Simulation summary

amorphous InGaZnO4 of low density (5.53 g/cm³), Zn atom (neighbours O at 1.96, 1.98, 2.01 and 2.02 Å; H at 1.73 Å; nearest metal Zn at 2.81 Å; 1.73 Å from the defect) at interstitial H (charge 0; as H on metal; nearest metals Zn at 1.7 Å, Zn at 1.8 Å, Ga at 2.6 Å, Ga at 3.3 Å and Zn at 3.3 Å) by LAK on r²SCAN geometries (remark: a learned potential made the glass; the isotropic part lacks core polarization; this form is never the stable one in HSE06) → isotropic HFCC of ⁶⁷Zn -59.8 MHz, principal ⁶⁷Zn HFCC (smallest in magnitude) -38.9 MHz, ⁶⁷Zn hyperfine principal value (intermediate in magnitude) -60.9 MHz, ⁶⁷Zn hyperfine principal value (largest in magnitude) -79.5 MHz
a-In–Ga–Zn–O with cation ratio In:Ga:Zn = 4:2:3, Zn atom (neighbours O at 1.89, 1.92, 2.03 and 2.13 Å; H at 1.80 Å; nearest metal Zn at 2.94 Å; 1.8 Å from the defect) at interstitial H (charge 0; as H on metal; nearest metals Zn at 1.8 Å, In at 2.0 Å, Zn at 3.1 Å, In at 3.1 Å and Zn at 3.1 Å) by LAK on r²SCAN geometries (remark: a learned potential made the glass; the structure isn't a minimum in HSE06; the isotropic part lacks core polarization; this form is never the stable one in HSE06) → isotropic HFCC of ⁶⁷Zn -52.9 MHz, principal ⁶⁷Zn HFCC (smallest in magnitude) -38.7 MHz, ⁶⁷Zn hyperfine principal value (intermediate in magnitude) -45.7 MHz, ⁶⁷Zn hyperfine principal value (largest in magnitude) -74.3 MHz
amorphous Ga-Zn oxide (Ga:Zn = 1:2), Zn atom (neighbours O at 1.94, 1.96 and 1.97 Å; nearest metal Zn at 2.67 Å; 1.73 Å from the defect) at an O vacancy (charge +1; the missing O was bonded to 4 Zn; nearest metals Zn at 1.7 Å, Zn at 1.7 Å, Zn at 2.2 Å, Zn at 3.2 Å and Zn at 3.3 Å) by HSE06 on r²SCAN geometries (remark: not checked against measurements; a learned potential made the glass; the structure isn't a minimum in HSE06; the isotropic part lacks core polarization; this form is never the stable one in HSE06) → isotropic HFCC of ⁶⁷Zn 257 MHz, principal ⁶⁷Zn HFCC (smallest in magnitude) 243 MHz, ⁶⁷Zn hyperfine principal value (intermediate in magnitude) 247 MHz, ⁶⁷Zn hyperfine principal value (largest in magnitude) 280 MHz
a-In–Ga–Zn–O with cation ratio In:Ga:Zn = 1:3:2, Zn atom (neighbours O at 1.95, 1.97, 2.05 and 2.43 Å; nearest metal Ga at 2.70 Å; 1.87 Å from the defect) at an O vacancy holding one H (charge 0; as H on metal; the missing O was bonded to 2 Ga and 1 Zn; nearest metals Ga at 1.7 Å, Zn at 1.9 Å, Ga at 1.9 Å, Ga at 2.9 Å and Zn at 3.5 Å) by r2SCAN meta-GGA (remark: not checked against measurements; a learned potential made the glass; the isotropic part lacks core polarization; this form is never the stable one in HSE06) → isotropic HFCC of ⁶⁷Zn 164 MHz, principal ⁶⁷Zn HFCC (smallest in magnitude) 152 MHz, ⁶⁷Zn hyperfine principal value (intermediate in magnitude) 154 MHz, ⁶⁷Zn hyperfine principal value (largest in magnitude) 184 MHz
a-In–Ga–Zn–O with cation ratio In:Ga:Zn = 1:1:2, Zn atom (neighbours O at 1.94, 1.96, 2.01 and 2.17 Å; H at 1.83 Å; nearest metal Zn at 2.67 Å; 1.83 Å from the defect) at interstitial H (charge 0; as H on metal; nearest metals Zn at 1.8 Å, Zn at 1.8 Å, Ga at 2.5 Å, Zn at 2.9 Å and Zn at 3.0 Å) by LAK on r²SCAN geometries (remark: a learned potential made the glass; the structure isn't a minimum in HSE06; the isotropic part lacks core polarization; this form is never the stable one in HSE06) → isotropic HFCC of ⁶⁷Zn -51.5 MHz, principal ⁶⁷Zn HFCC (smallest in magnitude) -37.9 MHz, ⁶⁷Zn hyperfine principal value (intermediate in magnitude) -51.5 MHz, ⁶⁷Zn hyperfine principal value (largest in magnitude) -65.2 MHz
a-In–Ga–Zn–O with cation ratio In:Ga:Zn = 1:1:4, Zn atom (neighbours O at 1.95, 1.96 and 1.97 Å; nearest metal Zn at 2.84 Å; 2.08 Å from the defect) with the most spin in its sphere at an O vacancy (charge +1; the missing O was bonded to 4 Zn; nearest metals Zn at 1.9 Å, Zn at 2.1 Å, Zn at 2.3 Å, Zn at 3.1 Å and In at 3.5 Å) by LAK on r²SCAN geometries (remark: not checked against measurements; a learned potential made the glass; the isotropic part lacks core polarization; this form is never the stable one in HSE06) → isotropic HFCC of ⁶⁷Zn 237 MHz, principal ⁶⁷Zn HFCC (smallest in magnitude) 227 MHz, ⁶⁷Zn hyperfine principal value (intermediate in magnitude) 227 MHz, ⁶⁷Zn hyperfine principal value (largest in magnitude) 257 MHz
a-In–Ga–Zn–O with cation ratio In:Ga:Zn = 2:1:2, Zn atom (neighbours O at 1.90, 1.90 and 1.90 Å; H at 1.82 Å; nearest metal Zn at 3.02 Å; 1.82 Å from the defect) at interstitial H (charge 0; as H on metal; nearest metals Zn at 1.7 Å, Zn at 1.8 Å, In at 2.9 Å, In at 3.3 Å and In at 3.5 Å) by LAK on r²SCAN geometries (remark: a learned potential made the glass; the structure isn't a minimum in HSE06; the isotropic part lacks core polarization; this form is never the stable one in HSE06) → isotropic HFCC of ⁶⁷Zn -21.8 MHz, principal ⁶⁷Zn HFCC (smallest in magnitude) -6.8 MHz, ⁶⁷Zn hyperfine principal value (intermediate in magnitude) -27.4 MHz, ⁶⁷Zn hyperfine principal value (largest in magnitude) -31.1 MHz
amorphous Ga-Zn oxide (Ga:Zn = 1:5), Zn atom (neighbours O at 1.97, 1.98, 1.98 and 2.00 Å; nearest metal Zn at 2.79 Å; 3.03 Å from the defect) at interstitial H (charge 0; as H on metal; nearest metals Zn at 1.7 Å, Zn at 1.7 Å, Ga at 2.9 Å, Zn at 3.0 Å and Zn at 3.1 Å) by LAK on r²SCAN geometries (remark: a learned potential made the glass; the structure isn't a minimum in HSE06; the isotropic part lacks core polarization; this form is never the stable one in HSE06) → isotropic HFCC of ⁶⁷Zn -10.0 MHz, principal ⁶⁷Zn HFCC (smallest in magnitude) -8.6 MHz, ⁶⁷Zn hyperfine principal value (intermediate in magnitude) -9.7 MHz, ⁶⁷Zn hyperfine principal value (largest in magnitude) -11.8 MHz
a-In-Zn-O (cation ratio In:Zn = 1:3), Zn atom (neighbours O at 1.93, 1.93, 1.99 and 2.04 Å; nearest metal Zn at 2.69 Å; 2.54 Å from the defect) at interstitial H (charge 0; as H on metal; nearest metals Zn at 1.7 Å, Zn at 2.1 Å, Zn at 2.5 Å, Zn at 2.8 Å and Zn at 3.1 Å) by LAK on r²SCAN geometries (remark: a learned potential made the glass; the structure isn't a minimum in HSE06; the isotropic part lacks core polarization; this form is never the stable one in HSE06) → isotropic HFCC of ⁶⁷Zn -8.4 MHz, principal ⁶⁷Zn HFCC (smallest in magnitude) -7.4 MHz, ⁶⁷Zn hyperfine principal value (intermediate in magnitude) -8.3 MHz, ⁶⁷Zn hyperfine principal value (largest in magnitude) -9.5 MHz
a-In–Ga–Zn–O with cation ratio In:Ga:Zn = 4:1:1, Zn atom (neighbours O at 1.86, 1.93, 1.97 and 2.24 Å; nearest metal Zn at 2.99 Å; 4.04 Å from the defect) at interstitial H (charge 0; as H on metal; nearest metals Zn at 1.8 Å, Zn at 2.3 Å, Zn at 2.3 Å, Ga at 2.3 Å and Ga at 2.5 Å) by LAK on r²SCAN geometries (remark: a learned potential made the glass; the structure isn't a minimum in HSE06; the isotropic part lacks core polarization; this form is never the stable one in HSE06) → isotropic HFCC of ⁶⁷Zn -4.8 MHz, principal ⁶⁷Zn HFCC (smallest in magnitude) -1.0 MHz, ⁶⁷Zn hyperfine principal value (intermediate in magnitude) -5.5 MHz, ⁶⁷Zn hyperfine principal value (largest in magnitude) -7.7 MHz
a-In-Zn-O (cation ratio In:Zn = 1:1), Zn atom (neighbours O at 1.92, 1.97, 2.00 and 2.12 Å; H at 1.76 Å; nearest metal Zn at 2.88 Å; 1.76 Å from the defect) at interstitial H (charge 0; as H on metal; nearest metals Zn at 1.8 Å, Zn at 1.8 Å, In at 3.6 Å, In at 3.6 Å and Zn at 3.6 Å) by r2SCAN meta-GGA (remark: a learned potential made the glass; the isotropic part lacks core polarization; this form is never the stable one in HSE06) → isotropic HFCC of ⁶⁷Zn -61.1 MHz, principal ⁶⁷Zn HFCC (smallest in magnitude) -51.3 MHz, ⁶⁷Zn hyperfine principal value (intermediate in magnitude) -52.1 MHz, ⁶⁷Zn hyperfine principal value (largest in magnitude) -80.0 MHz
a-In-Zn-O (cation ratio In:Zn = 1:5), Zn atom (neighbours O at 1.93, 1.99, 2.00 and 2.04 Å; H at 1.82 Å; nearest metal Zn at 2.86 Å; 1.82 Å from the defect) at interstitial H (charge 0; as H on metal; nearest metals Zn at 1.7 Å, Zn at 1.8 Å, Zn at 2.1 Å, Zn at 3.0 Å and Zn at 3.1 Å) by LAK on r²SCAN geometries (remark: a learned potential made the glass; the structure isn't a minimum in HSE06; the isotropic part lacks core polarization; this form is never the stable one in HSE06) → isotropic HFCC of ⁶⁷Zn -41.6 MHz, principal ⁶⁷Zn HFCC (smallest in magnitude) -27.6 MHz, ⁶⁷Zn hyperfine principal value (intermediate in magnitude) -40.0 MHz, ⁶⁷Zn hyperfine principal value (largest in magnitude) -57.1 MHz
a-In–Ga–Zn–O with cation ratio In:Ga:Zn = 1:3:6, Zn atom (neighbours O at 1.90, 1.92, 1.94 and 2.02 Å; nearest metal Zn at 3.04 Å; 2.38 Å from the defect) at an O vacancy (charge +1; the missing O was bonded to 1 Ga and 3 Zn; nearest metals Zn at 1.8 Å, Ga at 1.8 Å, Zn at 2.4 Å, Zn at 2.7 Å and Zn at 3.3 Å) by r2SCAN meta-GGA (remark: not checked against measurements; a learned potential made the glass; the isotropic part lacks core polarization; this form is never the stable one in HSE06) → isotropic HFCC of ⁶⁷Zn -7.9 MHz, principal ⁶⁷Zn HFCC (smallest in magnitude) -6.3 MHz, ⁶⁷Zn hyperfine principal value (intermediate in magnitude) -7.7 MHz, ⁶⁷Zn hyperfine principal value (largest in magnitude) -9.6 MHz
a-In–Ga–Zn–O with cation ratio In:Ga:Zn = 5:1:6, Zn atom (neighbours O at 1.94, 1.95 and 2.06 Å; nearest metal Zn at 2.85 Å; 1.8 Å from the defect) at an O vacancy (charge +1; the missing O was bonded to 1 In, 1 Ga and 2 Zn; nearest metals Ga at 1.7 Å, Zn at 1.8 Å, Zn at 2.0 Å, In at 2.6 Å and Zn at 3.3 Å) by LAK on r²SCAN geometries (remark: not checked against measurements; a learned potential made the glass; the isotropic part lacks core polarization; this form is never the stable one in HSE06) → isotropic HFCC of ⁶⁷Zn 102 MHz, principal ⁶⁷Zn HFCC (smallest in magnitude) 92.0 MHz, ⁶⁷Zn hyperfine principal value (intermediate in magnitude) 95.0 MHz, ⁶⁷Zn hyperfine principal value (largest in magnitude) 117 MHz
a-Ga-Zn-O (cation ratio Ga:Zn = 1:1), Zn atom (neighbours O at 1.93, 1.98, 1.99, 2.30 and 2.37 Å; H at 1.68 Å; nearest metal Zn at 3.00 Å; 1.68 Å from the defect) at interstitial H (charge 0; as H on metal; nearest metals Zn at 1.7 Å, Zn at 2.4 Å, Ga at 2.6 Å, Zn at 2.9 Å and Ga at 3.0 Å) by HSE06 on r²SCAN geometries (remark: a learned potential made the glass; the isotropic part lacks core polarization; this form is never the stable one in HSE06) → isotropic HFCC of ⁶⁷Zn -45.6 MHz, principal ⁶⁷Zn HFCC (smallest in magnitude) -23.3 MHz, ⁶⁷Zn hyperfine principal value (intermediate in magnitude) -45.7 MHz, ⁶⁷Zn hyperfine principal value (largest in magnitude) -67.7 MHz
amorphous In-Ga-Zn oxide (In:Ga:Zn = 1:2:1), Zn atom (neighbours O at 1.84, 1.91 and 1.99 Å; nearest metal Ga at 2.73 Å; 2.0 Å from the defect) at an O vacancy (charge +1; the missing O was bonded to 1 In, 1 Ga and 1 Zn; nearest metals In at 1.9 Å, Zn at 2.0 Å, Ga at 2.6 Å, Ga at 3.7 Å and Ga at 3.9 Å) by HSE06 on r²SCAN geometries (remark: not checked against measurements; a learned potential made the glass; the isotropic part lacks core polarization; this form is never the stable one in HSE06) → isotropic HFCC of ⁶⁷Zn -14.4 MHz, principal ⁶⁷Zn HFCC (smallest in magnitude) -8.4 MHz, ⁶⁷Zn hyperfine principal value (intermediate in magnitude) -13.5 MHz, ⁶⁷Zn hyperfine principal value (largest in magnitude) -21.3 MHz